Calculated properties

We ran PBEsol on r2SCAN geometries on Ag diffusing by the vacancy mechanism in molybdenum monocarbide in P-6m2 (on C's site, paired with a vacancy of C) (remark: the same calculation in r2SCAN missed its lab check; an upper bound) and found that its activation energy of diffusion at a fixed vacancy concentration is 2.09 eV. We ran DFT (r2SCAN) on B in an interstitial position in alpha-quartz silica (net spin 0 μB at charge -1 and 1 μB at charge -2, in a metastable form at charge -2) and found that its mass-weighted displacement ΔQ between the charge states (-1/-2) is 3.58 amu^½ Å and its largest displacement of an atom between the charge states (-1/-2) is 0.48 Å. When the Ti-F pair (Ti on Ru's site and F off-centre on a vacant Ru site) in Ru in P63/mmc (96-site supercell) is calculated with DFT (r2SCAN) (remark: not checked against measurements; may include binding to the vacancy beside F; the interaction reaches far, so further shells and periodic images may matter; only an order of magnitude, with no vibrational entropy), the log10 of the equilibrium pairing constant (the pairs' concentration over the product of the lone atoms', all per host atom, in dilute solution at 100 °C) is 13.6 and the log10 of the equilibrium pairing constant (the pairs' concentration over the product of the lone atoms', all per host atom, in dilute solution at 400 °C) is 7.8. We ran rev-vdW-DF2//r2SCAN+rVV10 on the reaction Ta(NMe2)5 → Ta(NMe2)4* + NMe2* (dissociative adsorption) on bare Rh(111) facet (0.99 nm² cell) (remark: not checked against measurements; its electronic state is in doubt; r2SCAN+rVV10's magnetism here may be an artefact) and found that its adsorption energy before reaction (negative if bound) is -1.67 eV, its reaction energy (from the separated reactants to the product) is -1.62 eV and its reaction energy (from the separated reactants to the product, at the best site found) is -2.69 eV. We ran DFT (r2SCAN) on a Ta substitutional on Hf paired with the O vacancy in HZO in Pc (polar orthorhombic phase, Hf and Zr in alternate (001) planes, charge +1, on the O site with 2 Hf at 2.13 to 2.25 Å and 2 Zr at 2.13 to 2.26 Å, atom: O with 1 Ta at 1.93 Å, 1 Hf at 2.20 Å and 1 Zr at 2.24 Å, 1.9 Å from the defect) and found that its Bader charge of O (ground state) is -1.27 e and its change in the Bader charge of O (from the perfect crystal) is 0.05 e. When a surface O atom (bonded to 2 Hf, and to S of the adsorbate; accepting an H bond from O; 0.5 Å below the adsorbate-free surface's top heavy atom) beside reacted SF4 (split into F3S (on O) and F (on Hf)) on hydroxylated monoclinic HfO2(-111), with 2.3 terminal OH and 2.3 bridging OH per nm² (coverage 0.76 per nm²) is calculated with HSE06 ΔSCF on r2SCAN+rVV10 geometries (remark: its lab check passed, but had no case like this; other products may be lower), the core-level O 1s binding energy (from the vacuum level of the adsorbate-free surface, calibrated to one measured line) is 536.24 eV and the core-level O 1s binding-energy shift (relative to the substrate's own line) is 1.04 eV. When an ordered monolayer of the carboxylic acid C12H22O2 (R-COOH → RCOO* + ½ H2, R = undec-10-enyl) on bare Au(111) (4.58 molecules per nm², 1 per cell) is calculated with optB88-vdW on rev-vdW-DF2 geometries (remark: not checked against measurements; noisy by about 0.05 eV; without the herringbone reconstruction), the work function of the uncoated surface is 5.46 eV. When the band of the rock of CH3 bonded to Ir (2 modes per cell) at the reacting site before the step Me* + H* → CH4 (earlier: CH4 dissociates at a bond to H) on Ir(111) with no preadsorbed species (1.0 nm² cell) is calculated with DFT (PBEsol) (remark: such values missed their lab check in r2SCAN+rVV10), the harmonic wavenumber (intensity-weighted mean) is 726 cm-1.